Computed values

When Zn₃Pt₂Ge₂ (P6₃/mmc) is calculated with OFR2, the density of states within about 0.4 eV of the Fermi level is 0.284 states/eV per atom.
We ran mBEEF on Ga₅RuHf (P4/mmm) and found that its density of states within about 0.4 eV of the Fermi level is 0.347 states/eV per atom.
We ran optB88-vdW on P substituting for Te (next to 2 Pt and 1 Sn) in SnPtS2Te2 (Imm2) (1 in 8) and found that its density of states within about 0.4 eV of the Fermi level is 0.212 states/eV per atom.
When a neutral tin-site vacancy in Sn₂GaIn₆ (C2/m) (27-atom simulation cell) is calculated with HSE06, the density of states within about 0.4 eV of the Fermi level is 0.429 states/eV per atom.
When tin replacing germanium (4-fold site) in Au₄MgSr₂Ge₃ (C222) (substitution level 1/9) is calculated with PBEsol, the density of states within about 0.4 eV of the Fermi level is 0.411 states/eV per atom.
We ran rev-vdW-DF2 on gallium replacing indium in InLa₄Te₃ (I4/mmm) (substitution level 1/4) and found that its density of states within about 0.4 eV of the Fermi level is 0.443 states/eV per atom.
When ZnPd₄Ca₂Sb₃ (P4̄m2) is calculated with r2SCAN, the density of states within about 0.4 eV of the Fermi level is 0.406 states/eV per atom.
We ran HSE06 on C14 Co₂Ta and found that its density of states within about 0.4 eV of the Fermi level is 0.511 states/eV per atom, its spin polarisation near the Fermi level is -0.54 % and its largest spin moment on one atom is 2.130 μB.
When N substituting for C (site 1 of 4) in Si7C4Ge3 (P1) (1 in 8) is calculated with HSE06 (remark: doubtful: the cell isn't fully relaxed), the density of states within about 0.4 eV of the Fermi level is 0.126 states/eV per atom.
When a neutral hafnium-site vacancy in Pd₆FeHf (P6₃/mmc) (32-atom simulation cell) is calculated with MS-B86bl, the density of states within about 0.4 eV of the Fermi level is 0.755 states/eV per atom, the spin polarisation near the Fermi level is -14.91 %, the net spin moment of the cell is 17.33 μB and the largest spin moment on one atom is 3.520 μB.
When ordered Ag₃In₀.₅Al₀.₅ (P4/mmm) is calculated with HSE06, the density of states within about 0.4 eV of the Fermi level is 0.270 states/eV per atom.
We ran LDA on a neutral indium-site vacancy (11-fold site) in In₅MnLa (P4/mmm) (28-atom simulation cell) and found that its density of states within about 0.4 eV of the Fermi level is 0.571 states/eV per atom, its spin polarisation near the Fermi level is -23.16 %, its net spin moment of the cell is 13.02 μB and its largest spin moment on one atom is 3.805 μB.
We ran r2SCAN-L on Pb substituting for In in Ni3AuInBi (P3m1) (1 in 6) and found that its density of states within about 0.4 eV of the Fermi level is 0.557 states/eV per atom.
We ran WC on tellurium replacing arsenic in Co₃AsO₈ (R3̄m) (substitution level 1/4) and found that its density of states within about 0.4 eV of the Fermi level is 0.710 states/eV per atom, its spin polarisation near the Fermi level is -43.00 %, its net spin moment of the cell is 6.233 μB and its largest spin moment on one atom is 0.455 μB.
We ran r2SCAN on ZrRh5Si (P4/mmm) and found that its density of states within about 0.4 eV of the Fermi level is 0.793 states/eV per atom.
We ran PBEsol on Au substituting for Ni (site 2 of 3) in Mn2Fe3Pt2Ni3 (P4mm) (16.7% Au) (remark: not the ground state) and found that its density of states within about 0.4 eV of the Fermi level is 1.028 states/eV per atom, its spin polarisation near the Fermi level is -11.82 %, its net spin moment of the cell is 30 μB and its largest spin moment on one atom is 2.988 μB.
When the neutral zirconium self-interstitial in Zn₃Zr₂ (P4/mbm) (30-atom simulation cell) is calculated with v2-sregTM, the density of states within about 0.4 eV of the Fermi level is 0.659 states/eV per atom.
We ran MS1 on zirconium replacing scandium in Al₃Ga₂PtSc₃ (P6̄2m) (substitution level 1/9) and found that its density of states within about 0.4 eV of the Fermi level is 0.294 states/eV per atom.
We ran r2SCAN on AlCu₂Ag (Pm) and found that its density of states within about 0.4 eV of the Fermi level is 0.267 states/eV per atom.
When Zn₁₁Sr₃ (C2/m) is calculated with HSE03, the density of states within about 0.4 eV of the Fermi level is 0.358 states/eV per atom.
When Ga₂Zn₃Ge₃N₈ (Cmm2) is calculated with LDA, the density of states within about 0.4 eV of the Fermi level is 0.041 states/eV per atom.
When Pt substituting for In in rock-salt InAs (Fm-3m) (1 in 16) is calculated with HSE06, the density of states within about 0.4 eV of the Fermi level is 0.424 states/eV per atom.
When Hf3Ti3CoSb2 (P-62m) is calculated with optB88-vdW, the density of states within about 0.4 eV of the Fermi level is 0.909 states/eV per atom.
When germanium replacing aluminum in Al₄CuTi (I4/mmm) (25% Ge doping) is calculated with HSE12s, the density of states within about 0.4 eV of the Fermi level is 0.329 states/eV per atom.